When trigonal ScInWO6 (P-31c) is calculated with DFT-r2SCAN, the mean net atomic charge of Sc from Bader analysis is 2.10 e, the mean net atomic charge of In from Bader analysis is 2.07 e, the mean net atomic charge of W from Bader analysis is 3.14 e and the mean net atomic charge of O from Bader analysis is -1.22 e.
We ran r2SCAN+U on tetragonal Cu2AsO4 (I41/amd) and found that its mean net atomic charge of Cu from Bader analysis is 1.03 e, its mean net atomic charge of As from Bader analysis is 2.76 e and its mean net atomic charge of O from Bader analysis is -1.21 e.
We ran DFT-r2SCAN on rhombohedral YNi4P2 (R-3m) and found that its mean net atomic charge of Y from Bader analysis is 1.75 e, its mean net atomic charge of Ni from Bader analysis is -0.01 e and its mean net atomic charge of P from Bader analysis is -0.86 e.
When orthorhombic HfRhSi2 (Pnma) is calculated with DFT-r2SCAN, the mean net atomic charge of Hf from Bader analysis is 1.59 e, the mean net atomic charge of Rh from Bader analysis is -1.24 e and the mean net atomic charge of Si from Bader analysis is -0.18 e.
We ran DFT-r2SCAN on orthorhombic Pd4AlGe (Pmc21) and found that its mean net atomic charge of Pd from Bader analysis is -0.59 e, its mean net atomic charge of Al from Bader analysis is 1.90 e and its mean net atomic charge of Ge from Bader analysis is 0.47 e.
When trigonal MgSbAsO6 (P-31c) is calculated with DFT-r2SCAN, the mean net atomic charge of Mg from Bader analysis is 1.79 e, the mean net atomic charge of Sb from Bader analysis is 3.07 e, the mean net atomic charge of As from Bader analysis is 2.87 e and the mean net atomic charge of O from Bader analysis is -1.29 e.
When monoclinic Zn2CrWO6 (P21/c) is calculated with r2SCAN+U, the mean net atomic charge of Zn from Bader analysis is 1.36 e, the mean net atomic charge of Cr from Bader analysis is 1.90 e, the mean net atomic charge of W from Bader analysis is 2.88 e and the mean net atomic charge of O from Bader analysis is -1.25 e.
When triclinic Pb2ReF8 (P-1) is calculated with r2SCAN+rVV10, the mean net atomic charge of Pb from Bader analysis is 1.63 e, the mean net atomic charge of Re from Bader analysis is 2.55 e and the mean net atomic charge of F from Bader analysis is -0.73 e.